4H-SiC (P63mc), P on C's site next to Sc on Si's site, 4H polytype, charge +1, spin 1/2, on the quasi-cubic site of C and the quasi-cubic site of Si, about Cs symmetry, nucleus: Si with 4 C at 1.87 to 1.89 Å, 4.48 Å from the atom with the most spin, mean of 2 alike | PBEsol on HSE06 geometries | net spin within the atom's Voronoi cell: 0.009 electrons
CH₃CH₂I(ads) on Ru(0001) at a preadsorbed DMBD coverage of 1.3 nm⁻², 1.59 nm² cell, dmbd: 2,3-dimethylbutadiene | r2SCAN+rVV10//rev-vdW-DF2 (remark: the same calculation in rev-vdW-DF2 missed its lab check on clean surfaces; the clean surface's cell may differ in width) | ΔΔE_ads vs. clean surface (positive = weaker binding): 0.18 eV
Nb ad-cluster of 4 atoms on Mo(110), unreacted with the surface | RPBE (remark: the same calculation in r2SCAN+rVV10 missed its lab check) | heaped or upright form energy, taken relative to the flat-lying form: 2.49 eV
formation of CH₃CHOH* and H* from CH₃CH₂OH* on the Ir(111) slab with Cp preadsorbed at a surface density of 1.9 nm⁻², 1.61 nm² cell | harmonic transition-state theory on RPBE//rev-vdW-DF2 (remark: the layer has a lower arrangement that the search missed) | lg(k_rev/s⁻¹) at 300 °C, site-normalised, unit coverages: 8.1
pristine (111) facet of Al, ordered monolayer of the phosphonic acid C2H7O3P (R-PO(OH)2 → RPO3H* + ½ H2, R = ethyl), 4.15 molecules per nm², 2 per cell | BEEF-vdW on rev-vdW-DF2 geometries (remark: not checked against measurements; a thicker slab binds a little more weakly) | reaction energy per molecule relative to the uncoated surface and gas-phase molecules (negative = favorable): -2.30 eV
non-crystalline InGaZnO₄ carrying 6.9 OH per nm² of surface, O atom (in C2H7O3Sn; bonded to C and Sn, and to In of the surface) of the adsorbed product of the step O-Sn(OMe)3* + H2O → O-Sn(OH)(OMe)2* + MeOH (earlier: Sn(OMe)4 monomer binds at O-H and loses OMe as MeOH), coverage 0.86 per nm² | HSE06 ΔSCF on r2SCAN+rVV10 geometries (remark: its lab check passed, but had no case like this; one small patch, and a learned potential made the glass; the surface is metastable, as it has a lower form; the product may have lower forms) | O 1s core ionization energy (relative to the vacuum level of the surface with no adsorbate, calibrated using one experimental peak): 536.61 eV | oxygen 1s core-electron binding energy shift (ΔCEBE) from the same level in the substrate: 2.08 eV
wurtzite gallium nitride (P6₃mc, no. 186), pair made of a N-site vacancy and an As dopant on a N site, net spin 1 μB at charge +2 and 0 μB at charge +1 | r²SCAN (remark: one charge is never the lowest (negative U); one charge would lose its carrier to a band; from an extrapolated curve; such barriers missed their lab check, and real ones can be far lower) | classical barrier for electron capture at charge state +2 (configuration-coordinate diagram): 0.94 eV | non-radiative electron-capture barrier by Marcus theory, starting from charge state +2: 1.49 eV | Marcus hole-capture barrier, q = +1: 0.18 eV
surface step Al(C₂H₅)₃(ads) → Al(C₂H₅)₂(ads) + C₂H₅(ads) on Al/Sc-terminated Al₃Sc(111) with a preadsorbed N(CH₃)₂ coverage of 3.4 nm⁻², 1.16 nm² cell | rev-vdW-DF2 (remark: this method missed its lab check on clean surfaces' barriers; the layer rearranges into a higher form than its reference, and a lower one may exist) | energy barrier for the surface reaction from the adsorbed initial state: 0.76 eV
*Si₂H₆ + *F → *SiH₃SiH₂ + *HF on tetragonal MoSi₂(112), Si-terminated, with 14.5 F/nm² preadsorbed, 1.24 nm² cell | RPBE//rev-vdW-DF2 (remark: the surface itself rearranges; the layer rearranges into a lower form than its reference; the layer has a lower arrangement that the search missed; the barrier may be too high, as the path starts above the reactants' lowest state; the layer rearranges into a higher form than its reference, and a lower one may exist; may include a further rebuilding of the surface) | activation energy relative to the separately adsorbed reactants: 3.26 eV
amorphous Al₂O₃ surface carrying 7.2 × 10¹⁴ OH/cm², band of the O-H stretch of hydrogen-bonded OH bonded to two Al (the lower in wavenumber of 2 such; one mode per cell) at the reacting site before the step O-H* + HfCl4 → O-HfCl3* + HCl, 1.1 nm² cell | rev-vdW-DF2 (remark: such values missed their lab check in r2SCAN+rVV10; one small patch, and a learned potential made the glass; other bonds also changed, which the equation doesn't show) | harmonic frequency: 3226 1/cm
beta-Ga2O3 (C2/m), Be on Ga's site next to Zr on Ga's site, charge 0, at a 4-fold site of Ga and a 6-fold site of Ga, C1 symmetry | RPBE at r2SCAN's lattice | ⟨d(Be–O)⟩ over 2 O neighbors of the defect Be: 1.649 angstrom
aqueous Si-O scission with HF₂⁻ as the etching species (Si(OH)₂F-OSi(OH)₃ cluster for SiO₂), 6 further explicit waters, etchant at 1 mol/L, associative path | B3LYP-D4/C-PCM (remark: this method missed its lab check) | Gibbs free energy rise ΔG (25 °C, between the two barrier-defining points of ωB97M-V): 56.1 kJ mol⁻¹